Computed values

* ZnTl2SiTe4 [#121]: vdW-DF2 computed minimum direct energy gap 0.617 eV
* BaSrCdPBi [#36], (110) slab, 13.3 Å thin film: SCAN computed minimum direct energy gap 0.656 eV
* Pb3CdSnTe5 [Cm], (010) surface, 4.5 Å film: HSE06 computed minimum direct energy gap 1.776 eV
* lizardite-1T (Mg3H4Si2O9), 2D sheet, 2 monolayers: HSE06+D3 computed minimum direct energy gap 0.860 eV